Crystal & Case & Method & Remark & Result \\
\hline
L12 Fe₃Ge & -3% uniaxial strain along [111], other dimensions held & DFT (r2SCAN) & - & mean nearest-neighbour distance 2.541 Å; smallest first-neighbour distance of germanium 2.541 Å; longest Ge bond length in the first coordination shell 2.592 Å \\
L12-ordered Ni₃Co & +1.6% biaxial strain in the (001) plane & r²SCAN+rVV10 & doubtful: the cells may be in different spin or electronic states, so their differences needn't come from the stated change & volume 11 Å³/atom \\